Ac2 Li1 O6 Ta1 [R-3] by r2SCAN → volume 13.3 Å³ per atom